{"compound": "amorphous InGaZnO4 (a-InGaZnO4)", "system": "O atom (bonded to 1 In, 1 Ga and 1 Zn; 2.54 Å from the defect) at an O vacancy (charge 0; the missing O was bonded to 1 Ga and 2 Zn; nearest metals Zn at 1.6 Å, Ga at 1.7 Å, Zn at 1.8 Å, Zn at 2.7 Å and Zn at 3.3 Å)", "method": "LAK on r2SCAN geometries", "remark": "such values missed their lab check; a learned potential made the glass", "¹⁷O C_Q [MHz]": 4.07}
{"compound": "OH/H-terminated Si(100)-(2×1) (one of each per dimer, all OH on the same side of the dimer row)", "system": "C atom (in C4F5; bonded to 2 F and C; 1.1 Å above the adsorbate-free surface's top heavy atom) of reacted hexafluorobutadiene (split into C4F5 (on Si) and F (on Si)), coverage 0.85 per nm²", "method": "r2SCAN ΔSCF on r2SCAN+rVV10 geometries", "remark": "not checked against measurements; other products may be lower; less sure, as electrons probably drifted into a level that the hole pulls down", "C 1s binding energy minus that of C bonded to 2 F and C in gaseous C4F6 [eV]": -2.46, "C 1s final-state shift vs. C with 2 F and one C as nearest neighbors in C4F6 vapor [eV]": -2.12}
{"compound": "surface reaction Rh(CH2CHCHCH2)* + O* = Rh* + CH2CHCHCH2O* on the (111) facet of Rh", "method": "r2SCAN+rVV10//rev-vdW-DF2", "remark": "the same calculation in rev-vdW-DF2 missed its lab check; the saddle is only one stage's, and another may be higher; DFT didn't follow the whole path; the slab's lower magnetic state isn't used", "ETS − EIS, with the reactants adsorbed separately as the initial state [eV]": 1.70}
{"compound": "clean Ru(0001)", "system": "reaction Ru(EtCp)(NC4H4) → Ru(EtCp)* + NC4H4* (Ru(EtCp)(NC4H4) = (ethylcyclopentadienyl)(pyrrolyl)ruthenium) at a full inhibitor layer of acetic acid (bound by AcOH → C2H3O2* + ½ H2; 7.6 per nm²), less one molecule per cell,, 1.57 nm² cell", "method": "rev-vdW-DF2//r2SCAN+rVV10", "remark": "not checked against measurements; a surface atom is drawn up, over an unknown barrier; an inhibitor lifts off the surface, over an unknown barrier; from a constrained structure, not a true saddle; includes a rearrangement of the surface; the inhibitors move aside, over an unknown barrier", "transition-state energy relative to the separated reactants [eV]": 6.74, "ETS − EIS, with the adsorbed state as initial state (IS) [eV]": 7.26, "TS energy on the inhibited surface relative to that on the uninhibited surface, each at its best site [eV]": 9.91}
{"compound": "reaction SiCl3(NH3)(g) + e⁻ → SiCl3⁻(g) + NH3(g)", "method": "r2SCAN-D4//ωB97X-D3(BJ)", "remark": "not checked against measurements", "0 K thermochemical limit for the reaction [eV]": -2.34}
{"compound": "gas-phase reaction GeCl2(NMe2)2 → GeCl2(NMe2) + NMe2", "method": "PBE0-D3(BJ)", "r(Ge-N), leaving ligand, reactant geometry [angstrom]": 1.802, "total bond order to the leaving ligand (Wiberg-Mayer analysis)": 0.89, "relaxed bond stiffness (inverse compliance) of the bond being cleaved [N/m]": 349, "Bader charge of the leaving ligand in the reactant [e]": -0.47, "non-ZPE-corrected dissociation energy to fragments in their unrelaxed geometries [kJ/mol]": 318}
{"compound": "Ba-doped tetragonal (P42/nmc) HfO2 with Ba on 3.12% of cation sites and compensating vacancies on 1.56% of O sites", "system": "clamped to the polar phase's (001) plane at +1% biaxial strain, in its own lowest orientation, one quasi-random Hf31BaO63 cell", "method": "LDA", "remark": "the same calculation in r2SCAN+rVV10 missed its lab check; the tetragonal cell is distorted, and is tetragonal only on average", "total energy relative to the ferroelectric orthorhombic (Pca2_1) film [meV per formula unit]": 71.2}
{"compound": "2H-MoS2", "system": "S-site vacancy complexed with O at the S position (VS–OS), 2H polytype, at the measured lattice, charge 0, C3v symmetry, local vibrational mode: the highest of 2", "method": "r²SCAN", "change in harmonic vibrational frequency upon ¹⁸O labeling of the ¹⁶O atom of the defect [cm⁻¹]": -26.3}
{"compound": "ferroelectric orthorhombic HfO2", "system": "Hf-site vacancy (VHf), net spin 1 μB at charge -1 and 0 μB at charge -2", "method": "HSE06", "remark": "the carrier changes its orbital on the way; such barriers missed their lab check, and real ones can be far lower", "classical electron-capture energy barrier from the crossing of the configuration-coordinate curves, initial charge -1 [eV]": 1.25, "Marcus barrier for electron capture in charge state -1 [eV]": 1.16, "Marcus-theory energy barrier to hole capture, initial charge -2 [eV]": 0.02}
{"compound": "α-Al2O3", "space_group": "R-3c", "system": "Cl on O's site next to a vacancy of Al, charge -1, spin 1/2, about C1 symmetry, nucleus: Al with 6 O at 1.82 to 2.00 Å, 1.88 Å from the atom with the most spin", "method": "r2SCAN on HSE06 geometries", "remark": "the isotropic part lacks core polarization", "²⁷Al isotropic hyperfine coupling constant [MHz]": -18.2, "²⁷Al anisotropic hyperfine constant b (A∥ = a + 2b) [MHz]": 1.09}
{"compound": "the gas-phase reaction AsH2Ph → AsH2 + Ph", "method": "ωB97M(2)//PBE0-D3(BJ)", "remark": "not checked against measurements", "BDE_298 [kJ/mol]": 314.5}
{"compound": "amorphous SiO2 with 4.1 OH/nm²", "system": "reaction O-H* + Mo(cht)(CO)3 → O-Mo(CO)3(cht·H)* (Mo(cht)(CO)3 = tricarbonyl(cycloheptatriene)molybdenum) at a full inhibitor layer of trimethoxy(propyl)silane (bound by Si(nPr)(OMe)3 + H* → SiC5H13O2* + CH4O; 2.8 per nm²), 1.45 nm² cell, gas at 10 Pa", "method": "transition-state theory on optB88-vdW//r2SCAN+rVV10", "remark": "not checked against measurements; from a constrained structure, not a true saddle; one patch of a glass that a learned potential made; the slab has a lower form; with estimated vibrations", "common logarithm of the forward reaction rate coefficient (per second, from the adsorbed state) at 250 °C": -13.7}